[hybrid DFT (HSE06)] monoclinic Cu2Ga2Te3S [C2]: calculated bandgap = 1.5 eV
[AMSET without the carriers' screening of phonons (r2SCAN's bands fitted to HSE06's, with spin-orbit coupling)] trigonal GaAlN2 [P3m1]: Fröhlich scattering fraction for holes in the impurity-free crystal at 600 K = 86 %, p-type power factor anisotropy at 600 K (AMSET, best-axis peak over worst-axis value at the same doping) = 1.8, p-type PF_max (AMSET, best axis, 600 K) = 12.5 μW/(cm K²), electrical conductivity σ computed with AMSET for 10¹⁹ cm⁻³ hole doping at 600 K = 11 S/cm, μp from AMSET at 600 K and 10¹⁹ holes/cm³ = 7 cm² V⁻¹ s⁻¹
[the bands' velocities (r2SCAN, with PBEsol's spin-orbit correction)] hexagonal CaLuHg6 [P-6m2]: Drude plasma frequency from r2SCAN, SOC-corrected where applicable = 5.21 eV
[r2SCAN+rVV10] (111)-oriented orthorhombic LaAl surface [Cmcm]: γ_surf = 1.2 J m-2
[r2SCANh] tetragonal AgCu2SbTe4 [I-42m]: cell volume per atom = 29 Å3/atom
[r2SCAN, of the electrons alone, at long wavelengths] chalcopyrite CdSiAs2: Δn = 0.011, index of refraction (n) = 3.375
[r2SCAN+U] monoclinic Zn2NiTa2O8 [C2/c] (remark: without scattering by spins): κL along a at 300 K (BTE, r2SCAN+U) = 3.65 W/(m·K), lattice contribution to the thermal conductivity along b at 300 K (Peierls–Boltzmann equation, r2SCAN with a Hubbard U correction) = 3.95 W/(m·K), c-axis lattice thermal conductivity at 300 K from the Boltzmann transport equation with r2SCAN+U = 6.01 W/(m·K), phonon thermal conductivity κph in the direction where it is highest, from the Boltzmann equation with r2SCAN+U at 300 K = 6.01 W/(m·K), orientation-averaged κph at 300 K with all elements monoisotopic (Boltzmann transport, r2SCAN with a Hubbard U correction) = 4.56 W/(m·K)
[hybrid DFT (HSE06)] LiSmMo2O8 [P2/c] (remark: 4f levels left out): calculated min. direct gap = 4.59 eV, calculated energy gap including spin-orbit interaction = 4.58 eV
[an optimally tuned hybrid (PBE-based, with a spin-orbit correction)] chalcopyrite AgGaSe2 [I-42d]: calculated Eg,dir − Eg,fund (OT hybrid functional) = 0.00 eV
[DFT (r2SCAN)] cubic HfNiBi [F-43m]: shear modulus = 39 GPa, tensile modulus = 105 GPa
[time-dependent r2SCAN] Zr2SnSi3 [C2221]: main EELS peak energy (TDDFT) = 17.7 eV
[r2SCAN+U+rVV10] (100)-oriented monoclinic Ni2Mn3O8 surface [C2/m]: γ_surf = 0.9 J m-2
[r2SCANh, of the electrons alone, at long wavelengths] ZnInGaSe4 [I-4]: Δn = 0.002, index of refraction (n) = 2.539
[Boltzmann equation in r2SCAN, with Na's mass set to 6.9] monoclinic NaTa3O8 [P21/c], temperature: 300, mass of: Na, mass: 6.9: share of κ_lat due to interband phonon tunnelling at 300 K (r2SCAN, Boltzmann equation, mass substitution on one element) = 12.85 %, relative weight of four-phonon processes in the scattering of heat-conducting phonons at 300 K after changing the mass of one atomic species (r2SCAN Boltzmann transport) = 4.4 %, mean free path Λ50 at which the normalized cumulative κ_lat reaches 0.5 (r²SCAN BTE, one element's mass modified, T = 300 K) = 47.6 nm, κph,a (300 K, r2SCAN BTE, modified mass for one atomic species) = 3.45 W/(m·K), κL along b at 300 K (r2SCAN, phonon BTE, modified mass for one element) = 5.40 W/(m·K), lattice thermal conductivity along the c axis at 300 K (BTE, r2SCAN, one element's mass modified) = 3.11 W/(m·K)
[hybrid DFT (HSE06)] Mg3MnSe4 [P-43m]: calculated min. direct gap = 3.34 eV, calculated energy gap including spin-orbit interaction = 3.27 eV
[hybrid DFT (HSE06)] tetragonal GdSeF [P4/nmm]: calculated min. direct gap = 1.82 eV